DFT results

[HSE] In6PSb5 (No. 8): calculated HOMO-LUMO energy gap ΔEHL = 0.149 eV
[HSE] Al4Ga2N3P3 (No. 156): calculated HOMO-LUMO energy gap ΔEHL = 0.091 eV
[HSE] CuAg2AsS4 (No. 82), Hg incorporated on the Ag sublattice (site 1 of 2), 1 out of 8: calculated HOMO-LUMO energy gap ΔEHL = 0.000 eV
[r²SCAN] MoBaO4 (No. 141), P incorporated on the O sublattice, 1 out of 32: calculated HOMO-LUMO energy gap ΔEHL = 0.811 eV
[HISS+SOC] In2NP (No. 25), Sb incorporated on the N sublattice (site 2 of 2), 1 out of 6: calculated HOMO-LUMO energy gap ΔEHL = 0.044 eV
[PBEsol+U] MnS2, Fe substituting for Mn in a sheet, 25% Fe: calculated HOMO-LUMO energy gap ΔEHL = 0.000 eV
[BLYP] Hg3Cd2Te5 (No. 8): calculated HOMO-LUMO energy gap ΔEHL = 0.000 eV
[r2SCAN+D3(BJ)] SnCsSb (No. 156), Te incorporated on the Sb sublattice, 1 out of 9: calculated HOMO-LUMO energy gap ΔEHL = 0.000 eV
[GGA-PBEsol] TlMoOCl4, P incorporated on the O sublattice in a sheet, 1 out of 4: calculated HOMO-LUMO energy gap ΔEHL = 0.286 eV
[HSE] HfSe (No. 109), Bi incorporated on the Hf sublattice, 1 out of 18: calculated HOMO-LUMO energy gap ΔEHL = 0.000 eV
[HISS] Fe2Cs4O5 (No. 15), Zn incorporated on the Fe sublattice, 1 out of 8 (remark: not the ground state): calculated HOMO-LUMO energy gap ΔEHL = 2.168 eV, total magnetization of the cell = 34 μ_B, largest local magnetic moment (spin contribution) = 3.931 μ_B
[PBEsol+U] UK2O4 (No. 139), Pu incorporated on the U sublattice, 1 out of 5: calculated HOMO-LUMO energy gap ΔEHL = 1.728 eV
[DD-RSH-CAM] BPSe4 (No. 82), neutral Se antisite on the B site, 30-atom supercell: calculated HOMO-LUMO energy gap ΔEHL = 0.841 eV
[HSE] Ga3VTi4 (No. 139), Sn incorporated on the Ga sublattice (8-fold site), 1 out of 12: calculated HOMO-LUMO energy gap ΔEHL = 0.000 eV
[LDA] Al2In2N3P (No. 6), neutral In antisite on the P site (next to 2 Al and 2 In), 32-atom supercell: calculated HOMO-LUMO energy gap ΔEHL = 0.000 eV
[SCAN+rVV10] alpha-PbO2 (No. 60): calculated HOMO-LUMO energy gap ΔEHL = 0.000 eV